[optB88-vdW//rev-vdW-DF2] CH3CC* dissociation to CH2CC* + H* at the (10-15) surface of ruthenium (remark: the same calculation in rev-vdW-DF2 missed its lab check): barrier height from the adsorbed reactant to the transition state = 0.47 eV
[rev-vdW-DF2] Mo(NH3)Br4* decomposition to Mo(NH2)Br4* + H* over Mo/N-terminated β-Mo2N(001) (remark: this method missed its lab check): barrier height from the adsorbed reactant to the transition state = 1.22 eV
[rev-vdW-DF2] TiH(NH2)F* fragmentation step giving TiHF* + NH2* on a TiN(100) slab with an N/Ti mixed termination (remark: this method missed its lab check): barrier height from the adsorbed reactant to the transition state = 1.58 eV
[RPBE//rev-vdW-DF2] the reaction Al(CH3)Br* → AlBr* + CH3* on Al-terminated Al3Ti(110): barrier height from the adsorbed reactant to the transition state = 0.46 eV
[rev-vdW-DF2] BBr3* dissociation to BBr2* + Br* at the (110) surface of molybdenum (remark: this method missed its lab check; the saddle is mainly another motion than the bond's breaking; a reactant or product has no intact minimum): barrier height from the adsorbed reactant to the transition state = 0.06 eV, transition-state level on the energy profile, with the gas-phase reactant as zero = -0.79 eV
[RPBE//rev-vdW-DF2] the reaction CH2NH* → CH2* + NH* on Cu(111): barrier height from the adsorbed reactant to the transition state = 1.90 eV, transition-state level on the energy profile, with the gas-phase reactant as zero = 1.72 eV
[RPBE//rev-vdW-DF2] decomposition SiClI* → SiI* + Cl* over Si-terminated IrSi(011), indexed with b < a < c: barrier height from the adsorbed reactant to the transition state = 0.36 eV
[r²SCAN+rVV10//rev-vdW-DF2] the reaction Rh(EtCp)(CO)2* → Rh(cyclo[C(CHCH3)CHCHCHCH])(CO)2* + H* on Rh(111) (remark: the same calculation in rev-vdW-DF2 missed its lab check; it probably has a faster way to split; the slab's lower magnetic state isn't used): barrier height from the adsorbed reactant to the transition state = 0.50 eV, transition-state level on the energy profile, with the gas-phase reactant as zero = -3.39 eV
[RPBE//rev-vdW-DF2] the reaction Ti(N(CH3)2)Cl* → Ti(N(CH3)2)* + Cl* on Si-terminated C49-TiSi2(021) (axes a < c < b): barrier height from the adsorbed reactant to the transition state = 0.37 eV
[rev-vdW-DF2] CH3CH2C(O)CHCCHC* dissociation to CH3CH2C(O)CHCCC* + H* at the (211) surface of iridium (remark: this method missed its lab check): barrier height from the adsorbed reactant to the transition state = 1.01 eV
[RPBE//rev-vdW-DF2] reaction Sc(N(CH3)2)3* → Sc(N(CH3)2)2* + N(CH3)2* on Al/Sc-terminated Al3Sc(111): barrier height from the adsorbed reactant to the transition state = 0.48 eV, transition-state level on the energy profile, with the gas-phase reactant as zero = -0.27 eV
[r²SCAN+rVV10//rev-vdW-DF2] reaction Ni(CH3C(CH2)CH3)(tmeda)Cl* → Ni(tmeda)Cl* + CH3C(CH2)CH3* on Al/Ni-terminated NiAl(110), tmeda: tetramethylethylenediamine (remark: the same calculation in rev-vdW-DF2 missed its lab check; further bonds break past the saddle): barrier height from the adsorbed reactant to the transition state = 0.71 eV
[RPBE//rev-vdW-DF2] Si2H6* → SiH3SiH2* + H* on Ru/Si-terminated RuSi(110) with the CsCl structure (remark: an adsorbate has partly split; it probably has a faster way to split): barrier height from the adsorbed reactant to the transition state = 0.57 eV
[RPBE//rev-vdW-DF2] the reaction Ni(CH2CHCH2)(Cp)* → Ni(CH2CHCH)(Cp)* + H* on Ni-terminated δ-Ni2Si(100) (axes b < a < c): barrier height from the adsorbed reactant to the transition state = 0.53 eV, transition-state level on the energy profile, with the gas-phase reactant as zero = -0.76 eV
[optB88-vdW//rev-vdW-DF2] cleavage of fluorine from surface-bound SiF3CH3, with SiF2CH3 and F both staying adsorbed, on tetragonal WSi2(112) terminated by silicon (remark: the same calculation in rev-vdW-DF2 missed its lab check): barrier height from the adsorbed reactant to the transition state = 1.03 eV, transition-state level on the energy profile, with the gas-phase reactant as zero = 0.65 eV
[rev-vdW-DF2] dissociation of SiH3N(CH3)2* into SiH2N(CH3)2* and H* on Si-terminated hexagonal MoSi2(10-11) (remark: this method missed its lab check): barrier height from the adsorbed reactant to the transition state = 0.52 eV, transition-state level on the energy profile, with the gas-phase reactant as zero = -0.19 eV
[optB88-vdW//rev-vdW-DF2] the reaction CH2CH* → CH2* + CH* on Co/Si-terminated CoSi(100) (remark: the same calculation in rev-vdW-DF2 missed its lab check): barrier height from the adsorbed reactant to the transition state = 1.63 eV
[RPBE//rev-vdW-DF2] reaction RuCp2* → Ru(cyclo[CCHCHCHCH])(Cp)* + H* on Al-terminated RuAl(100) (remark: the barrier may be too low, as DFT didn't follow the whole path; the reactant is unbound in this method, so this means little): barrier height from the adsorbed reactant to the transition state = 1.30 eV
[rev-vdW-DF2] the reaction CH2C* → CH2* + C* on Si-terminated CoSi2(111) (remark: this method missed its lab check; the surface itself rearranges): barrier height from the adsorbed reactant to the transition state = 1.41 eV
[rev-vdW-DF2] reaction Al(N(CH3)2)3* → Al(N(CH3)2)2* + N(CH3)2* on Al-terminated θ-CuAl2(001) (remark: this method missed its lab check): barrier height from the adsorbed reactant to the transition state = 0.87 eV, transition-state level on the energy profile, with the gas-phase reactant as zero = -1.82 eV
[RPBE//rev-vdW-DF2] reaction Ti(CH3NCH2)* → Ti* + CH3NCH2* on Al-terminated γ-TiAl(110) (remark: the surface itself rearranges; a much lower path may exist): barrier height from the adsorbed reactant to the transition state = 1.87 eV
[optB88-vdW//rev-vdW-DF2] surface decomposition of SiH3I* to SiH2I* + H* on the Si termination of NiSi2(111) (remark: the same calculation in rev-vdW-DF2 missed its lab check): barrier height from the adsorbed reactant to the transition state = 0.53 eV, transition-state level on the energy profile, with the gas-phase reactant as zero = 0.07 eV
[r²SCAN+rVV10//rev-vdW-DF2] surface dissociation step CH3CH(CH3)NCCH3* + * → CH3CH(CH3)NCCH2* + H* on Ni/Si-terminated NiSi(111) (remark: the same calculation in rev-vdW-DF2 missed its lab check): barrier height from the adsorbed reactant to the transition state = 1.19 eV
[rev-vdW-DF2] the reaction AlF2* → AlF* + F* on W(110) (remark: this method missed its lab check): barrier height from the adsorbed reactant to the transition state = 0.50 eV